First-principles data

Task: estimate the Boltzmann equation in PET-MAD, on a structure that the potential relaxed and DFT didn't result for NiGe5As4 (space group I-4) (temperature: 300) (remark: without scattering by electrons; metallic, and in good metals electrons carry most of the heat; the lattice part leaves out scattering by electrons, so may be too high).
Answer: lattice thermal conductivity along b at 300 K by the Boltzmann equation in a learned potential 12.60 W/(m K) and lattice thermal conductivity along c at 300 K by the Boltzmann equation in a learned potential 13.47 W/(m K)

Task: estimate the r2SCAN+U result for Mn2TiO6 (space group Pnnm).
Answer: lowest optical vibration at Γ 114 cm⁻¹

Q: What does DFT-PBEsol give for KAu5 (space group P6/mmm)?
A: The resistivity at 300 K of a square wire 8 nm wide is 18.7 μΩ cm.

Q: What does DFT-r2SCAN give for Co2B (space group I4/mcm)?
A: The density is 8.29 g/cm³, the energy above competing phases is 9 meV/atom, the cohesive energy is 5.40 eV/atom and the states at Fermi level is 0.41 per eV per atom.
Experiment gives it a density of 8100 kg/m³.

Task: estimate the r2SCAN+rVV10 result for YIn2S4 (space group Imma).
Answer: bulk modulus 63 GPa

Q: What does DFT-r2SCAN give for Hf6N5 (space group C2/m)?
A: The magnetic moment is 0.0 μB per atom.

Q: What does DFT-HSE06 give for ordered Ga0.5Al0.5BO3 (space group C2/c)?
A: The calculated band gap is 7.0 eV.

Q: What does DFT-PBEsol give for Rb6BaSnNb6O21 (space group R3)?
A: The formation energy is -2.5 eV per atom.

Task: estimate the ensemble Monte Carlo (on r2SCAN's valleys corrected by HSE06, with an input set by hand) result for SrCdOS (space group P63mc) (bands: hse06, direction: fastest, kelvin: 300, field: 100, length: 50, height: 1.13) (remark: with an input chosen by hand).
Answer: drift velocity of electrons at 100 kV/cm 1.24 10⁷ cm/s, mean energy of electrons at 100 kV/cm 0.076 eV, mean velocity of electrons over their first 50 nm at 100 kV/cm 1.15 10⁷ cm/s and electron mobility along the field by Monte Carlo 190 cm²/(V s)

Q: What does DFT-r2SCAN give for AgGa2Si2As5 (space group C2)?
A: The magnetic moment is 0.0 μB per atom.

Task: estimate the r2SCAN, with independent particles result for La6BiO12 (space group R-3).
Answer: film's extinction coefficient k at 248 nm 0.06 and film's refractive index n at 248 nm 2.32

Q: What does DFT-PBEsol give for HfTi3N5 (space group Cmcm)?
A: The density is 7.26 g/cm³, the energy above competing phases is 16 meV/atom and the states at Fermi level is 0.28 per eV per atom.